First-principles data

Formula & Space group & Theory & Result \\
\hline
Ca$_{2}$SbS & R$\bar{3}$m & r2SCAN+rVV10 & interband ε2 (3 eV) 3.2; interband ε2 (5 eV) 6.2 \\
Y$_{8}$CTe$_{3}$S$_{3}$ & R$\bar{3}$m & r2SCAN+rVV10 & interband ε2 (0.5 eV) 13; interband ε2 (0.75 eV) 23; interband ε2 (1 eV) 22; interband ε2 (1.25 eV) 16; interband ε2 (1.5 eV) 11; interband ε2 (2 eV) 8.3 \\
Sc2MgRh3 & P-3m1 & r2SCAN meta-GGA & interband ε2 (0.5 eV) 54; interband ε2 (0.75 eV) 45; interband ε2 (1 eV) 50; interband ε2 (1.25 eV) 34; interband ε2 (1.5 eV) 22; interband ε2 (2 eV) 13 \\
Sc$_{8}$Ge$_{3}$SeS$_{4}$ & R$\bar{3}$m & r2SCAN meta-GGA & interband ε2 (3 eV) 9.0; interband ε2 (5 eV) 6.6 \\
LaScPd & P4/nmm & r2SCAN meta-GGA & interband ε2 (3 eV) 11; interband ε2 (5 eV) 7.0 \\
SrAu$_{5}$Al$_{2}$ & Immm & r2SCAN meta-GGA & interband ε2 (3 eV) 5.1; interband ε2 (5 eV) 4.6 \\
Y$_{2}$RhSnSi & C2/m & r2SCAN meta-GGA & interband ε2 (3 eV) 12; interband ε2 (5 eV) 8.9 \\
La2Ni4AsP3 & P-4m2 & r2SCAN meta-GGA & interband ε2 (3 eV) 11; interband ε2 (5 eV) 9.7 \\
Zr$_{3}$RhPtAuZn$_{3}$ & P$\bar{6}$ & r2SCAN meta-GGA & interband ε2 (0.5 eV) 111; interband ε2 (0.75 eV) 40; interband ε2 (1 eV) 26; interband ε2 (1.25 eV) 20; interband ε2 (1.5 eV) 20; interband ε2 (2 eV) 28 \\
UNbB4 & P6/mmm & r2SCAN meta-GGA & interband ε2 (0.5 eV) 89; interband ε2 (0.75 eV) 61; interband ε2 (1 eV) 50; interband ε2 (1.25 eV) 37; interband ε2 (1.5 eV) 32; interband ε2 (2 eV) 27 \\
Ba$_{2}$Pd$_{6}$AlSn & C2/m & r2SCAN meta-GGA & interband ε2 (3 eV) 9.3; interband ε2 (5 eV) 4.0 \\
Sr$_{2}$MgAu & Amm2 & r2SCAN meta-GGA & interband ε2 (3 eV) 2.5; interband ε2 (5 eV) 3.5 \\
La$_{2}$GaAl$_{2}$Si & P$\bar{6}$m2 & r2SCAN meta-GGA & interband ε2 (3 eV) 14; interband ε2 (5 eV) 9.5 \\
Ba2Pd4AgGe3 & P-4m2 & r2SCAN meta-GGA & interband ε2 (3 eV) 7.4; interband ε2 (5 eV) 6.5 \\
La$_{2}$CuGa$_{7}$ & P4mm & r2SCAN meta-GGA & interband ε2 (3 eV) 18; interband ε2 (5 eV) 7.4 \\
Sc3TiNb3N8 & R-3m & r2SCAN meta-GGA & interband ε2 (0.5 eV) 23; interband ε2 (0.75 eV) 12; interband ε2 (1 eV) 8.9; interband ε2 (1.25 eV) 5.6; interband ε2 (1.5 eV) 4.4; interband ε2 (2 eV) 7.9 \\
ordered Ba$_{0.5}$Ca$_{0.5}$PdP & P$\bar{3}$m1 & r2SCAN meta-GGA & interband ε2 (0.5 eV) 2.6; interband ε2 (0.75 eV) 9.2; interband ε2 (1 eV) 21; interband ε2 (1.25 eV) 9.9; interband ε2 (1.5 eV) 6.5; interband ε2 (2 eV) 6.2 \\
BaNiSi & Cmce & r2SCAN meta-GGA & interband ε2 (3 eV) 6.5; interband ε2 (5 eV) 6.4 \\
DyPt8P2 & C2/m & r2SCAN meta-GGA & interband ε2 (0.5 eV) 76; interband ε2 (0.75 eV) 54; interband ε2 (1 eV) 39; interband ε2 (1.25 eV) 30; interband ε2 (1.5 eV) 28; interband ε2 (2 eV) 21 \\
ZnGa$_{7}$ & Fm$\bar{3}$m & r2SCAN meta-GGA & interband ε2 (0.5 eV) 139; interband ε2 (0.75 eV) 119; interband ε2 (1 eV) 80; interband ε2 (1.25 eV) 88; interband ε2 (1.5 eV) 46; interband ε2 (2 eV) 15 \\
Sr4InO5 & I4 & r2SCAN meta-GGA & interband ε2 (3 eV) 1.4; interband ε2 (5 eV) 1.3 \\
Ba2LaRhO6 & Fm-3m & r2SCAN meta-GGA & interband ε2 (3 eV) 0.49; interband ε2 (5 eV) 4.4 \\
ordered Ba$_{0.5}$Ca$_{0.5}$MgIn & P$\bar{3}$m1 & r2SCAN meta-GGA & interband ε2 (0.5 eV) 28; interband ε2 (0.75 eV) 35; interband ε2 (1 eV) 31; interband ε2 (1.25 eV) 19; interband ε2 (1.5 eV) 16; interband ε2 (2 eV) 16 \\
MgPd$_{2}$Au & Fm$\bar{3}$m & r2SCAN meta-GGA & interband ε2 (3 eV) 8.5; interband ε2 (5 eV) 4.6 \\
Ru2AgZn9 & P4/mmm & r2SCAN meta-GGA & interband ε2 (0.5 eV) 39; interband ε2 (0.75 eV) 32; interband ε2 (1 eV) 32; interband ε2 (1.25 eV) 34; interband ε2 (1.5 eV) 29; interband ε2 (2 eV) 24 \\
Ca$_{2}$Ni$_{3}$PdGe$_{4}$ & P$\bar{4}$m2 & r2SCAN meta-GGA & interband ε2 (0.5 eV) 75; interband ε2 (0.75 eV) 55; interband ε2 (1 eV) 39; interband ε2 (1.25 eV) 26; interband ε2 (1.5 eV) 19; interband ε2 (2 eV) 10 \\
LaMg$_{4}$Zn & P$\bar{6}$2m & r2SCAN meta-GGA & interband ε2 (3 eV) 8.5; interband ε2 (5 eV) 3.6 \\
Mo$_{2}$C & Pnnm & r2SCAN meta-GGA & interband ε2 (3 eV) 21; interband ε2 (5 eV) 12 \\
Ca$_{3}$Ag$_{2}$Al$_{9}$ & Immm & r2SCAN meta-GGA & interband ε2 (0.5 eV) 42; interband ε2 (0.75 eV) 43; interband ε2 (1 eV) 34; interband ε2 (1.25 eV) 39; interband ε2 (1.5 eV) 46; interband ε2 (2 eV) 27 \\
CaY$_{2}$Sn$_{9}$ & P4/mmm & r2SCAN meta-GGA & interband ε2 (3 eV) 11; interband ε2 (5 eV) 6.3 \\
Sr$_{5}$Si$_{3}$ & I4/mcm & r2SCAN meta-GGA & interband ε2 (0.5 eV) 5.2; interband ε2 (0.75 eV) 4.5; interband ε2 (1 eV) 5.6; interband ε2 (1.25 eV) 7.5; interband ε2 (1.5 eV) 12; interband ε2 (2 eV) 13 \\
YScZn2 & Fm-3m & r2SCAN meta-GGA & interband ε2 (3 eV) 14; interband ε2 (5 eV) 6.2 \\